Within r²SCAN with a full core hole, an O atom (neighbours Zn at 1.92 Å (which has 4 O), In at 2.09 Å (4 O), In at 2.45 Å (6 O), In at 2.48 Å (5 O); 2.73 Å from the defect) at an O vacancy (charge +2; the missing O was bonded to 2 In and 1 Zn; nearest metals In at 2.2 Å, Zn at 2.3 Å, In at 2.4 Å, Ga at 3.2 Å and In at 3.5 Å) in amorphous InGaZnO4 of low density (4.75 g/cm³) (1 eV broadening, energy scale calibrated to ZnO's measured peak) (remark: not checked against measurements; a learned potential made the glass; includes a lasting rearrangement of the glass) is found to have an O K-edge σ_abs at peak 1 of 5 of 0.40 Mb, a peak absorption cross section at the oxygen K edge (2nd peak out of 5) of 0.96 Mb, an O K-edge XANES intensity at the top of peak 3 of 5 (as a cross section) of 0.62 Mb, an oxygen K-edge X-ray absorption cross section at peak 4 of 5 of 0.69 Mb and an oxygen K-edge X-ray absorption cross section at peak 5 of 5 of 0.44 Mb.